Ba2CuO3 in Immm, Y incorporated on the Ba sublattice, 1 in every 10 substituted by r2SCAN meta-GGA => lattice constant a 3.701 Å, lattice constant b 4.040 Å, lattice constant c 13.38 Å, mean distance from the doped site to its 7 nearest neighbours 2.437 Å, change in volume per atom -2.026 %
Sr5CaZn6 in Cmmm by r2SCAN meta-GGA => lattice constant a 5.440 Å, lattice constant b 16.32 Å, lattice constant c 7.709 Å, density 4.223 g/cm³, mean distance to the nearest neighbour 3.283 Å, shortest distance between two atoms 3.249 Å
MoMn2B4 in Immm by r2SCAN meta-GGA => lattice constant a 3.005 Å, lattice constant b 3.084 Å, lattice constant c 12.89 Å
AgRhF4 in P2_1/c, Pd incorporated on the Rh sublattice, 1 in every 4 substituted by r2SCAN meta-GGA => lattice constant a 5.947 Å, lattice constant b 5.064 Å, lattice constant c 5.272 Å, mean distance from the doped site to its 6 nearest neighbours 2.073 Å, change in volume per atom 0.401 %